Calculated properties

* (110) tetragonal YbAu₂ surface (space group I4/mmm, No. 139), 10.3 Å thick film: SG4 vacuum work function 3.40 eV
* cubic cadmium(II) selenide (CdSe) (space group Fm3̄m, No. 225), point defect Lu_Cd, 1/16 substitution: r2SCAN+SOC substitutional energy -3.51 eV
* (100) orthorhombic HfFeP surface (space group Pnma, No. 62), 6.2 Å thick film: r2SCAN vacuum work function 4.73 eV
* rhombohedral B₆C (space group R3̄m, No. 166): LDA (remark: doubtful: the average over energy may be far from the value at the Fermi level itself, and can even change the other way) electronic density of states near the Fermi level (within about 0.4 eV) 0.157 states/eV per atom